Computed values

Q: What does r²SCAN give for Zr3SiO8 (I-42m, no. 121)?
A: The strongest infrared line is 577 cm-1, the strongest infrared line's intensity is 4720 km/mol, the total infrared intensity is 14107 km/mol and the highest polar longitudinal frequency is 926 cm-1.

Task: estimate the r2SCAN+rVV10 and r2SCAN result for KRbS (Pnma, no. 62).
Answer: strongest infrared line 177 cm-1, strongest infrared line's intensity 141 km/mol, total infrared intensity 509 km/mol and highest polar longitudinal frequency 248 cm-1

Q: What does r2SCAN+rVV10 and r2SCAN give for La2BaS4 (Pnma, no. 62)?
A: The strongest infrared line is 188 cm-1, the strongest infrared line's intensity is 789 km/mol, the total infrared intensity is 3461 km/mol and the highest polar longitudinal frequency is 311 cm-1.

Q: What does r2SCAN+U and HSE06 give for Mn3Cd2O8 (C2/m, no. 12)?
A: The strongest infrared line is 421 cm-1, the strongest infrared line's intensity is 2174 km/mol, the total infrared intensity is 11122 km/mol and the highest polar longitudinal frequency is 718 cm-1.